First-principles data

Q: What does r2SCAN give for Rb₂K₂AgAuP₂ (space group Pm) (+0.75% biaxial strain parallel to (010))?
A: The energy relative to the unstrained cell is 0.458 meV/atom and the mean in-plane stress, positive in tension is 0.345 GPa.

Q: What does r²SCAN+rVV10 give for ReNb2WSe8 (space group Pmm2)?
A: The volume is 21 Å³ per atom.